formula  symmetry  system  method  remark  HSE06 mean hole effective mass m_h* [m_e]  experimental value
Ga2AlTe3  C2/m  -  HSE06 with spin-orbit coupling where it matters, averaged at 300 K, over all directions  -  0.76  -
Cd3SbCl3  Pm  carriers: both  HSE06 with spin-orbit coupling where it matters, averaged at 300 K  -  0.36  -
NaGaP  #12  carriers: holes  HSE06 with spin-orbit coupling where it matters, averaged at 300 K, over all directions  -  0.616  -
chalcopyrite CuAlS2  I-42d  -  HSE06 with spin-orbit coupling where it matters, averaged at 300 K, over all directions  -  1.27  hole mass 1.1 m_e (single crystal, heavy holes, topmost valence band V1, from exciton translation mass 1.0-1.3, exciton reflectivity analysis)
C4N6  Cmce  -  HSE06 with spin-orbit coupling where it matters, averaged at 300 K  -  4.32  -
AcGaO3  #221  carriers: holes  HSE06 with spin-orbit coupling where it matters, averaged at 300 K, over all directions  -  1.63  -
AgIn2AsS2  #119  -  HSE06 with spin-orbit coupling where it matters, averaged at 300 K, over all directions  -  0.67  -
PZT 50/50  #99  -  HSE06 with spin-orbit coupling where it matters, averaged at 300 K  -  0.61  -
Rb2CdSnO4  #82  -  HSE06 with spin-orbit coupling where it matters, averaged at 300 K, over all directions  -  2.52  -
Al2GeS  I-42d  -  HSE06 with spin-orbit coupling where it matters, averaged at 300 K, over all directions  -  0.69  -
NaYS2  R-3m  -  HSE06 with spin-orbit coupling where it matters, averaged at 300 K, over all directions  -  1.18  -
Mg2AuTaO6  #11  -  HSE06 with spin-orbit coupling where it matters, averaged at 300 K, over all directions  -  1.16  -
AgGaGeSe4  I-4  carriers: holes  HSE06 with spin-orbit coupling where it matters, averaged at 300 K, over all directions  -  1.016  -
PrRuO3  #62  -  HSE06 with spin-orbit coupling where it matters, averaged at 300 K, over all directions  without spin-orbit coupling  3.70  -
Ag6SnWS8  #216  -  HSE06 with spin-orbit coupling where it matters, averaged at 300 K, over all directions  -  1.70  -
CoAsS  P213  -  HSE06 with spin-orbit coupling where it matters, averaged at 300 K, over all directions  -  0.385  -